Computed values

crystal; space group; case; theory; workfunction [eV]
Sc3MgIn; I4mm; (110) facet; r2SCAN+rVV10; 3.85
La3AuO; Pnma; (121) facet; DFT-r2SCAN; 2.51
Co3Al2Si; P-3m1; (10-10) facet; DFT-r2SCAN; 4.60
La2GdO3; P-3m1; (10-11) facet; DFT-r2SCAN; 2.63
Ta3Se4; R-3; (10-11) facet; r2SCAN+rVV10; 4.71
TbPdGa2; Cmcm; (021) facet; DFT-r2SCAN; 3.52
YAgBi2; P4/nmm; (111) facet; DFT-r2SCAN; 4.08
MgAg6Zn6; R-3; (21-31) facet; DFT-r2SCAN; 4.32
V5Ge3; I4/mcm; (411) surface; DFT-r2SCAN; 4.27
ThIr3; R-3m; (10-11) facet; DFT-r2SCAN; 3.36
NaAu2Al2; P4/nmm; (201) facet; DFT-r2SCAN; 3.81
Pd5TlS; P4/mmm; (111) facet; DFT-r2SCAN; 4.82
Ca2Rh3Ga5; Ibam; (101) facet; DFT-r2SCAN; 3.79
Hf3Rh4Si4; Immm; (114) surface; DFT-r2SCAN; 4.25
NbW; Cmmm; (010) surface; DFT-r2SCAN; 4.67
Hf2Ni3Si; P63/mmc; (11-20) surface, no spin; DFT-r2SCAN; 4.53